With vdW-DF-cx, we obtain for Zn2CdAl2 (space group I4/mmm, No. 139) a formation enthalpy of 0.11 eV/atom.

With GGA-PBEsol, we obtain for Zr6ScGa2N3 (space group C2/m, No. 12) an electronic DOS in a window of about ±0.4 eV centered on the Fermi energy of 0.747 states/eV per atom.

With r²SCAN, we obtain for FeCo (space group Amm2) (remark: doubtful: it relaxed to a cell whose proportions differ from the given one's by over 8%) an electronic DOS in a window of about ±0.4 eV centered on the Fermi energy of 0.803 states/eV per atom, a spin polarization around the Fermi energy of -67.23 %, a highest Gamma-point phonon wavenumber of the calculated cell of 305.3 cm^-1, a largest local spin magnetic moment μ_spin of 2.931 Bohr magnetons and a ΔE_mix vs. P63/mmc Co and P63/mmc Fe of -285.5 meV/atom. In the lab, FeCo (Pm-3m) shows an ordered moment of 2.9 μB (for Fe).

With r²SCAN, we obtain for ordered Hg0.5Zn0.5Se (space group Cm, No. 8) (at 4 GPa) a mean atomic volume of 24.3 Å³ per atom.